We ran HISS on an O vacancy in amorphous InGaZnO4 (cooled at 270 K/ps) (168-atom sample no. 6, Fermi level at the conduction band minimum, against ½O2) (remark: a learned potential made the glass; not checked against measurements; the highest saddle's energy is only estimated) and found that its lowest formation energy plus long-range migration barrier (charge +2) is 4.14 eV.